Computed values

- gaseous Mo(PF3)4, name: tetrakis(trifluorophosphine)molybdenum: G0W0@ωB97X-D3(BJ)//ωB97X-D3(BJ) (remark: not checked against measurements) ionization energy of occupied level 19, counted from the highest, degenerate levels grouped 39.7 eV
- gaseous BOCl2, name: dichlorooxoboron: G0W0@ωB97X-D3(BJ)//ωB97X-D3(BJ) (remark: not checked against measurements) ionization energy of occupied level 19, counted from the highest, degenerate levels grouped 31.2 eV, ionization energy of occupied level 20, counted from the highest, degenerate levels grouped 33.1 eV
- gaseous WCl2Br3, name: tribromodichlorotungsten: G0W0@ωB97X-D3(BJ)//ωB97X-D3(BJ) (remark: not checked against measurements) ionization energy of occupied level 19, counted from the highest, degenerate levels grouped 24.7 eV, ionization energy of occupied level 20, counted from the highest, degenerate levels grouped 26.0 eV
- gaseous CF3CH2OCF2CHF2, name: 1,1,2,2-tetrafluoroethyl 2,2,2-trifluoroethyl ether: G0W0@ωB97X-D3(BJ)//ωB97X-D3(BJ) (remark: not checked against measurements) ionization energy of occupied level 19, counted from the highest, degenerate levels grouped 26.9 eV, ionization energy of occupied level 20, counted from the highest, degenerate levels grouped 34.1 eV, ionization energy of occupied level 21, counted from the highest, degenerate levels grouped 38.7 eV, ionization energy of occupied level 22, counted from the highest, degenerate levels grouped 40.2 eV, ionization energy of occupied level 23, counted from the highest, degenerate levels grouped 41.4 eV
- gaseous Co(MeCp), name: (methylcyclopentadienyl)cobalt: G0W0@ωB97X-D3(BJ)//ωB97X-D3(BJ) (remark: not checked against measurements) ionization energy of occupied level 19, counted from the highest, degenerate levels grouped 20.9 eV, ionization energy of occupied level 20, counted from the highest, degenerate levels grouped 21.8 eV, ionization energy of occupied level 21, counted from the highest, degenerate levels grouped 23.4 eV, ionization energy of occupied level 22, counted from the highest, degenerate levels grouped 26.4 eV
- gaseous SiMe3(acac), name: (acetylacetonato)trimethylsilane: G0W0@ωB97X-D3(BJ)//ωB97X-D3(BJ) ionization energy of occupied level 19, counted from the highest, degenerate levels grouped 15.9 eV, ionization energy of occupied level 20, counted from the highest, degenerate levels grouped 16.7 eV, ionization energy of occupied level 21, counted from the highest, degenerate levels grouped 18.3 eV, ionization energy of occupied level 22, counted from the highest, degenerate levels grouped 19.8 eV
- gaseous PtF6, name: platinum hexafluoride: G0W0@ωB97X-D3(BJ)//ωB97X-D3(BJ) (remark: not checked against measurements) ionization energy of occupied level 19, counted from the highest, degenerate levels grouped 38.0 eV, ionization energy of occupied level 20, counted from the highest, degenerate levels grouped 38.6 eV
- gaseous SiMe2(OtBu), name: (tert-butoxo)dimethylsilicon: G0W0@ωB97X-D3(BJ)//ωB97X-D3(BJ) (remark: not checked against measurements) ionization energy of occupied level 19, counted from the highest, degenerate levels grouped 22.7 eV, ionization energy of occupied level 20, counted from the highest, degenerate levels grouped 25.1 eV, ionization energy of occupied level 21, counted from the highest, degenerate levels grouped 30.6 eV
- gaseous HfMe(NMe2)2, name: bis(dimethylamido)(methyl)hafnium: G0W0@ωB97X-D3(BJ)//ωB97X-D3(BJ) (remark: not checked against measurements) ionization energy of occupied level 19, counted from the highest, degenerate levels grouped 27.1 eV, ionization energy of occupied level 20, counted from the highest, degenerate levels grouped 39.2 eV
- gaseous MoO2(NEtMe), name: (ethylmethylamido)dioxomolybdenum: G0W0@ωB97X-D3(BJ)//ωB97X-D3(BJ) (remark: not checked against measurements) ionization energy of occupied level 19, counted from the highest, degenerate levels grouped 22.2 eV, ionization energy of occupied level 20, counted from the highest, degenerate levels grouped 24.8 eV, ionization energy of occupied level 21, counted from the highest, degenerate levels grouped 26.9 eV, ionization energy of occupied level 22, counted from the highest, degenerate levels grouped 27.6 eV, ionization energy of occupied level 23, counted from the highest, degenerate levels grouped 28.4 eV